{"compound": "GaP", "system": "Zn(Ga)-Zn(Ga) pair, charge -1, spin 1/2, about C2v symmetry, nucleus: P with 2 Ga at 2.32 Å and 2 Zn at 2.39 Å, with the most spin", "method": "r2SCAN on HSE06 geometries", "remark": "probably depends on the cell's size; the isotropic part lacks core polarization", "isotropic ³¹P hyperfine coupling a [MHz]": 64.7, "axial ³¹P hyperfine coupling b (A∥ = a + 2b) [MHz]": 70.3}
{"compound": "InP", "system": "point defect In(P), charge +3, spin 1/2, about Cs symmetry, nucleus: P with 4 In at 2.49 to 2.57 Å, 4.51 Å from the atom with the most spin, mean of 2 alike", "method": "DD-PBE0 on HSE06 geometries", "remark": "this charge is never the stable one; the isotropic part lacks core polarization", "isotropic ³¹P hyperfine coupling a [MHz]": 30.6, "axial ³¹P hyperfine coupling b (A∥ = a + 2b) [MHz]": 17.2}